crystal, case, functional, pre-kick average length of its W-W surface bonds [Å], pre-recoil W–O bond distance between the kicked species and the surface [Å], Bader charge on the kicked W atom before the kick [e], average Bader charge on the bonded O neighbours prior to recoil [e], average Bader charge on the bonded W neighbours prior to recoil [e]
pristine W(110) after an uptake of 1.2 O atoms nm⁻², "recoil ejection of W from the surface, kick along the outward normal to the W atom, which has 10 W-W and 1 W-O bonds to the surface and lies 1.16 Å below the highest atom, 0.85 nm² cell at 0 K", DFT (r2SCAN), 2.91, 2.06, 0.28, -1.07, 0.05